Simulation summary

Q: What does r²SCAN give for NbCu₃ (space group P4/nmm) (on the lattice of NbAu3) (remark: doubtful: two programs disagree under PBEsol)?
A: The average nearest-neighbor distance ⟨d_NN⟩ is 2.781 angstrom.